First-principles data

## LuNi2P2 in P-3m1
r2SCAN meta-GGA results
density: 7.827 g/cm³
mean distance to the nearest neighbour: 2.322 Å
lattice constant a: 3.750 Å
lattice constant c: 6.171 Å
mean distance from the Lu site to its 6 nearest neighbours: 2.758 Å

## C2NbTa2 in R-3m
r2SCAN meta-GGA results
density: 12.42 g/cm³
mean distance to the nearest neighbour: 2.184 Å
lattice constant a: 3.146 Å
lattice constant c: 22.41 Å
mean distance from the Ta site to its 3 nearest neighbours: 2.165 Å

## GaSe (gallium monoselenide) in Fm-3m
r²SCAN+D3(BJ) results
density: 6.148 g/cm³
mean distance to the nearest neighbour: 2.718 Å
lattice constant a: 5.436 Å
shortest distance from Ga to another atom: 2.718 Å
experiment: GaSe (hexagonal, layered): density = 5.03 g/cm³

## zinc-blende ZnS in F-43m, -0.8% biaxial strain in the (110) plane
r2SCAN meta-GGA results
density: 4.177 g/cm³
mean distance to the nearest neighbour: 2.323 Å
shortest distance from S to its first shell of neighbours: 2.323 Å
longest distance from S to its first shell of neighbours: 2.329 Å
strain normal to the (110) plane: 0.603 %
experiment: unstrained ZnS (β (cubic), F-43m): density = 4.1 g/cm³ (theoretical density)

## MgCd5S6 in Cm
HSE06 hybrid DFT results
density: 4.312 g/cm³
mean distance to the nearest neighbour: 2.508 Å
lattice constant a: 7.161 Å
lattice constant b: 12.40 Å
lattice constant c: 7.161 Å
β of the conventional cell: 109.5 °

## Mn3HgS2Te2 in P3m1
r2SCAN meta-GGA results
remark: not the ground state
density: 5.130 g/cm³
mean distance to the nearest neighbour: 2.556 Å
lattice constant a: 4.276 Å
lattice constant c: 13.99 Å
mean distance from the Mn site to its 4 nearest neighbours: 2.605 Å

## Y4Zr in I4/m
r2SCAN meta-GGA results
density: 4.852 g/cm³
mean distance to the nearest neighbour: 3.438 Å
lattice constant a: 7.892 Å
lattice constant c: 4.910 Å
mean distance from the Y site to its 12 nearest neighbours: 3.518 Å

## CaCu2As2 in P-3m1
r2SCAN meta-GGA results
density: 5.504 g/cm³
mean distance to the nearest neighbour: 2.527 Å
lattice constant a: 4.056 Å
lattice constant c: 6.714 Å
mean distance from the Cu site to its 4 nearest neighbours: 2.412 Å